DFT results

| Compound | Space group | Method | E_form [eV per atom] |
|---|---|---|---|
| Co₂MoRh | P3m1 | SevenNet-l3i5 (machine-learned potential) | 0.05 |